## Ga<sub>2</sub>O<sub>3</sub> in the amorphous state, O atom (bonded to 3 Ga; 3.22 Å from the defect) at an O vacancy (charge +2; the missing O was bonded to 3 Ga; nearest metals Ga at 1.9 Å, Ga at 2.2 Å, Ga at 2.9 Å, Ga at 3.0 Å and Ga at 3.2 Å)
HSE06 on r²SCAN geometries results
remark: such values missed their lab check; a learned potential made the glass; includes a lasting rearrangement of the glass
¹⁷O quadrupole coupling constant (C_Q): 6.39 MHz

## one additional H atom incorporated in an amorphous Ta<sub>50</sub>Si<sub>20</sub>N<sub>30</sub> matrix, in one cell, at the highest saddle of the easiest endless path, with nearby atoms Si 1.53, Ta 2.23, Ta 2.41 Å away
DFT (r2SCAN) results
remark: a learned potential made the glass
ω<sub>im</sub> of H in the fixed host, lowest of three modes: 312 1/cm
median of the three hydrogen vibration frequencies in the frozen-host approximation: 722 1/cm
ω<sub>max</sub> of the three H vibrational modes in the frozen-host approximation: 1851 1/cm

## hydroxylated α-Al<sub>2</sub>O<sub>3</sub>(0001), with 15.3 bridging OH per nm², reaction O-H* + NbF5 → O-NbF4* + HF (first ligand exchange), simulation cell of area 1.37 nm²
HSE06-D3(BJ)//r²SCAN+rVV10 results
remark: not checked against measurements
energy of the separated products relative to the separated reactants: -1.56 eV
reaction energy from isolated reactants to adsorbed products (before desorption): -2.25 eV
desorption energy of the gas-phase product: 0.68 eV

## SiO<sub>2</sub>(101) (α-cristobalite, 4.9 single silanols/nm²), band of the O-H stretch of OH bonded to La (one mode per cell) at the reacting site after the step La-O-H* + HfCl4 → La-O-HfCl3* + HCl (earlier: LaCp3 binds at O-H and loses Cp as CpH, then H2O replaces the grafted group's Cp with OH, releasing CpH (twice)), simulation cell of 1.6 nm²
rev-vdW-DF2 results
remark: such values missed their lab check in r2SCAN+rVV10; the product may have lower forms
ν̃_harm: 3732 1/cm

## amorphous In-Ga-Zn-O (In:Ga:Zn = 1:3:6), O atom (bonded to 1 In, 1 Ga and 1 Zn; to 1 In, 1 Ga and 2 Zn without the defect; 2.28 Å from the defect) at an O vacancy holding one H (charge +1; as H on metal; the missing O was bonded to 1 In, 1 Ga and 2 Zn; nearest metals Zn at 1.9 Å, Zn at 2.0 Å, Ga at 2.4 Å, In at 2.4 Å and Zn at 2.9 Å)
DFT (r2SCAN) results
remark: such values missed their lab check; a learned potential made the glass
¹⁷O quadrupole coupling constant (C_Q): 5.17 MHz
η<sub>Q</sub>: 0.43

## H elimination from adsorbed SiH<sub>2</sub>Cl<sub>2</sub> to adsorbed SiHCl<sub>2</sub> on Si-terminated PtSi(011) (lattice axes b < a < c) carrying 5.1 F/nm², A = 1.58 nm²
harmonic transition-state theory on optB88-vdW//rev-vdW-DF2 results
remark: the same calculation in rev-vdW-DF2 missed its lab check on clean surfaces' barriers
lg(k<sub>fwd</sub>/s⁻¹) at 200 °C: 5.8
lg(k<sub>fwd</sub>/s⁻¹) at 300 °C: 6.8
lg(k<sub>fwd</sub>/s⁻¹) at 400 °C: 7.5
log10(k<sub>rev</sub>/s⁻¹) at 300 °C, per site at unit coverages: 8.4

## rutile SnO<sub>2</sub>, clean (110) surface, ordered monolayer of the sulfonic acid C10H5F17O3S (R-SO3H → RSO3* + H*, R = 1H,1H,2H,2H-perfluorodecyl, H* on a surface anion), surface density 3.11 molecules per nm², 2 in each cell
optB88-vdW on rev-vdW-DF2 geometries results
remark: this kind of calculation missed its lab check; sensitive to the slab's thickness; such changes were mostly too negative
work function shift relative to the uncoated surface, from the vacuum potential step in the absence of band bending: 0.09 eV

## HCHO adsorbed on Mo(110) precovered with 12.5 CO per nm², 1.12 nm² cell
rev-vdW-DF2 results
remark: this method missed its lab check on clean surfaces
chemisorption or physisorption energy (negative if bound): -1.01 eV
E<sub>ads</sub> − E<sub>ads</sub>(clean surface), positive if weaker: 1.38 eV

## GaN(10-10) fully covered with Ga–NH<sub>2</sub> and N–H groups (one adsorbate per top-layer Ga or N), band of the Ga-N stretch of NH2 bonded to Ga and Hf (mixed with the Ga-N stretch of NH bonded to Ga and Hf; Hf-N stretch of NH bonded to Ga and Hf; one mode per cell) at the reacting site after the step N-H* + HfCl4 → N-HfCl3* + HCl, simulation cell of 1.0 nm²
DFT (PBEsol) results
remark: not checked against measurements; the product may have lower forms; rough, from few k-points
sum of the two in-plane components of the infrared intensity per cell: 39 km/mol

## a free-standing (100) film of 6 cation layers cut from polar orthorhombic (Pca21) Hf0.5Zr0.5O2, polar axis c, Hf and Zr in alternate planes, with 1 H2O taken up on each face per 26 Å² cell
r²SCAN+rVV10 results
remark: not checked against measurements; the bare film is only metastable; sensitive to the arrangement of H
ionization potential change ΔI compared with the bare slab (bulk valence band top to vacuum level, both faces averaged): -0.69 eV

## fluorite CaF<sub>2</sub>, Pd interstitial defect
DFT (r2SCAN) results
remark: this charge state isn't settled
shortest Pd–F bond length, q = +3: 2.18 Å

## In<sub>2</sub>O<sub>3</sub> in the amorphous state, In atom (bonded to 5 O at 2.05 to 2.28 Å) (the higher in coupling of 2 such), pristine structure from quench run 5
r²SCAN with semicore states results
remark: such values missed their lab check, which had only other elements; a learned potential made the glass
¹¹⁵In NQCC (C_Q): 161 MHz

## cyclo[C(CHCH<sub>3</sub>)CH(O)CHCHCH]* on Rh(100)
r²SCAN+rVV10//rev-vdW-DF2 results
remark: the same calculation in rev-vdW-DF2 missed its lab check
energy of formation from CH<sub>4</sub>(g), H<sub>2</sub>O(g) and H<sub>2</sub>(g): 6.14 eV

## gaseous Ir(OAc)2, name: bis(acetato)iridium
G0W0@ωB97X-D3(BJ)//ωB97X-D3(BJ) results
remark: not checked against measurements
binding energy of occupied level 7, counted from the highest, with levels of like energy grouped: 9.5 eV
binding energy of occupied level 8, counted from the highest, with levels of like energy grouped: 11.4 eV
binding energy of occupied level 9, counted from the highest, with levels of like energy grouped: 11.8 eV
binding energy of occupied level 10, counted from the highest, with levels of like energy grouped: 12.0 eV
binding energy of occupied level 11, counted from the highest, with levels of like energy grouped: 12.3 eV
binding energy of occupied level 12, counted from the highest, with levels of like energy grouped: 12.6 eV

## amorphous In-Ga-Zn-O (In:Ga:Zn = 4:1:1), H atom (neighbours Ga at 1.55 Å (which has 4 O); nearest O at 2.47 and 2.57 Å) at interstitial H (charge -1; as H on metal; nearest metals Ga at 1.6 Å, In at 2.8 Å, In at 3.1 Å, In at 3.3 Å and Ga at 3.3 Å)
HSE06 on r²SCAN geometries results
remark: such values missed their lab check, which had only other elements; a learned potential made the glass; usually not the lowest form at this charge
²H quadrupole coupling constant C_Q: 0.080 MHz
η<sub>Q</sub>: 0.03

## AlV<sub>2</sub>C (P6<sub>3</sub>/mmc), Ge at the C position
optB86b-vdW on r²SCAN geometries results
remark: not checked against measurements
solution energy of Ge relative to bulk Ge and diamond: 4.81 eV

## clean monoclinic ZrO<sub>2</sub>(001), ordered monolayer of the thiol C10H5F17S (R-SH → RS* + H*, R = 1H,1H,2H,2H-perfluorodecyl, H* on a surface anion)
r²SCAN+rVV10 on rev-vdW-DF2 geometries results
remark: not checked against measurements; the surface may rebuild to a lower form; a small difference, which magnifies errors; at one density or more, includes a rearrangement of the surface
energy change per molecule added on taking the packing density from 1.86 to 2.48 per nm² (negative if energy is released): -2.6 eV
energy change per molecule added on taking the packing density from 2.48 to 3.73 per nm² (negative if energy is released): -2.2 eV

## hexagonal La<sub>2</sub>O<sub>3</sub> (P-3m1), Ti at the La position, M<sub>tot</sub> = 0 μ_B at q = -1, M<sub>tot</sub> = 1 μ_B at q = -2
DD-r²SCAN results
remark: the spin is unsure; a lower electronic state was found; such values missed their lab check
lattice relaxation energy in charge state -1, starting from the relaxed structure of charge state -2: 1.06 eV
mean number of phonons emitted (Huang–Rhys factor) on relaxing in charge state -1 from the charge -2 geometry: 28
ħω_eff, charge state q = -1, along the -1/-2 configuration coordinate: 32 meV
lattice relaxation energy in charge state -2, starting from the relaxed structure of charge state -1: 1.01 eV
mean number of phonons emitted (Huang–Rhys factor) on relaxing in charge state -2 from the charge -1 geometry: 32
ħω_eff, charge state q = -2, along the -1/-2 configuration coordinate: 26 meV

## intermediate in the aqueous cleavage of the Si-N bond of Si(OSi(OH)3)(OH)2-NHSiH3 (a cluster model of nitride with silica on it) by H2F3⁻, 3 further explicit waters, etchant at 1 mol/L, associative path; at this point: adduct
ωB97M-V/SMD//B3LYP-D4 results
WBI(Si–N_leaving): 0.41
charge of the central Si in Knizia's intrinsic atomic orbital scheme: 1.89 e
IAO partial charge of the leaving nitrogen atom: -0.95 e
Wiberg index of the Si–F bond just formed: 0.51

## antipolar Pbca-ZrO<sub>2</sub> with 6.25% of the host cations replaced by strontium and 3.12% of the oxygen sites left vacant to compensate, Zr<sub>30</sub>Sr<sub>2</sub>O<sub>62</sub> SQS supercell, one configuration, matched to the polar phase's (001) plane at +2% biaxial strain, own lowest-energy orientation
DFT (LDA) results
remark: not checked against measurements
shortest lattice parameter of the pseudocubic cell: 4.951 Å
intermediate-length cell edge in the pseudocubic setting: 5.122 Å
longest cell edge in the pseudocubic setting: 5.338 Å

## gas-phase dissociative ionization e⁻ + YCl2(OSiMe3) → YCl(OSiMe3) + Cl⁺ + 2 e⁻
PBE0-D3(BJ)//ωB97X-D3(BJ) results
remark: not checked against measurements
0 K thermochemical limit for the reaction: 18.19 eV

## amorphous In-Ga-Zn-O (In:Ga:Zn = 3:2:1), O atom (bonded to 1 In and 2 Ga; to 2 In and 2 Ga without the defect; 3.88 Å from the defect) at an O vacancy (charge 0; the missing O was bonded to 1 In and 2 Ga; nearest metals In at 1.7 Å, Ga at 1.8 Å, Ga at 2.6 Å, Ga at 3.1 Å and In at 3.8 Å)
HSE06 on r²SCAN geometries results
remark: such values missed their lab check; a learned potential made the glass
¹⁷O quadrupole coupling constant (C_Q): 4.14 MHz

## titanium adatom on a single layer of TiS<sub>3</sub> in vacuum, with no substrate
dielectric-dependent range-separated hybrid r²SCAN results
remark: depends on the cell's size; such values missed their lab check
ε(+2/+1) − E<sub>v</sub>: 0.19 eV
E<sub>c</sub> − ε(+2/+1): 1.31 eV
ε(+2/+1) − E<sub>vac</sub>: -5.83 eV

## Mo substituting for Cu at the Σ5 (210)[001] symmetric tilt grain boundary in fcc Cu, one Mo atom per 0.14 nm² of boundary, pulled along its normal at 0 K with the lateral lattice held, 30-site bicrystal 3.6 Å across at its narrowest with boundaries 12 Å apart, strain counted from the clean bicrystal's length, tension positive
DFT (PBEsol) results
remark: not fully relaxed
normal component of stress at 33% extension: 16.2 GPa